Calculated properties

Compound & Functional & Remark & Gibbs adsorption energy within the harmonic approximation at 200 °C and 10 Pa [eV] & Gibbs adsorption energy within the harmonic approximation at 300 °C and 10 Pa [eV] & Gibbs adsorption energy within the harmonic approximation at 400 °C and 10 Pa [eV] \\
\hline
CH3NH2/ε-TaN(10-11) (N-terminated surface) & optB88-vdW//rev-vdW-DF2 & the same calculation in rev-vdW-DF2 missed its lab check on binding energies & -0.68 & -0.44 & -0.20 \\